bare Mo(110), ordered monolayer of the thiol C6HF5S (R-SH → RS* + ½ H2, R = pentafluorophenyl), 3.58 molecules per nm², 2 per cell by rev-vdW-DF2 → mean number of adsorbate–substrate bonds 3 per molecule, mean bonding distance between sulfur in the molecule and molybdenum in the surface 2.47 Å
bare monoclinic ZrO2(-111), ordered monolayer of C6H6O (R-OH → RO* + H*, R = phenyl, H* on a surface anion), 4.51 molecules per nm², 2 per cell by rev-vdW-DF2 → mean number of adsorbate–substrate bonds 1 per molecule, mean bonding distance between oxygen in the molecule and zirconium in the surface 2.01 Å
pristine (111) facet of Ir, ordered monolayer of the thiol C2H6S (R-SH → RS* + ½ H2, R = ethyl), 4.49 molecules per nm², 2 per cell by rev-vdW-DF2 → mean number of adsorbate–substrate bonds 2.5 per molecule, mean bonding distance between sulfur in the molecule and iridium in the surface 2.45 Å
bare Ta(110), ordered monolayer of the phosphonic acid C7H9O3P (R-PO(OH)2 → RPO3H* + ½ H2, R = benzyl), 5.21 molecules per nm², 2 per cell by rev-vdW-DF2 → mean number of adsorbate–substrate bonds 3 per molecule, mean bonding distance between oxygen in the molecule and tantalum in the surface 2.27 Å
bare (10-10) surface of AlN, ordered monolayer of the carboxylic acid C7HF5O2 (R-COOH → RCOO* + H*, R = pentafluorophenyl, H* on a surface anion), 3.24 molecules per nm², 2 per cell by rev-vdW-DF2 → mean number of adsorbate–substrate bonds 2 per molecule, mean bonding distance between oxygen in the molecule and aluminum in the surface 1.89 Å
bare GaN(10-10), ordered monolayer of the carboxylic acid C8H8O2 (R-COOH → RCOO* + H*, R = benzyl, H* on a surface anion), 2.43 molecules per nm², 2 per cell by rev-vdW-DF2 → mean number of adsorbate–substrate bonds 2 per molecule, mean bonding distance between oxygen in the molecule and gallium in the surface 2.00 Å
bare (100) surface of ZrN, ordered monolayer of the thiol C6H6S (R-SH → RS* + ½ H2, R = phenyl), 3.18 molecules per nm², 1 per cell by rev-vdW-DF2 → mean number of adsorbate–substrate bonds 3 per molecule, mean bonding distance between sulfur in the molecule and zirconium in the surface 2.79 Å, distance from the adsorbed molecule's C to the surface Zr it is bonded to 2.93 Å